First-principles data

Hf2TaW2N5 in P3m1 | DFT-LDA | near-Fermi-level density of states (DOS, window half-width ≈ 0.2 eV): 0.278 states/eV per atom
Ga4SeTe5 in R-3m | DFT-LDA | near-Fermi-level density of states (DOS, window half-width ≈ 0.2 eV): 0.414 states/eV per atom
B2 RhGa in Pm-3m | DFT (PBEsol) | near-Fermi-level density of states (DOS, window half-width ≈ 0.2 eV): 0.421 states/eV per atom | avg. Fermi velocity vF: 4.711 10⁵ m/s
WSi3C4 in Amm2, -1.5% biaxial strain in the (001) plane | DFT (r2SCAN) | near-Fermi-level density of states (DOS, window half-width ≈ 0.2 eV): 0.227 states/eV per atom | E_strain: 5.858 meV/atom | average in-plane normal stress (+ tensile, − compressive): -5.838 GPa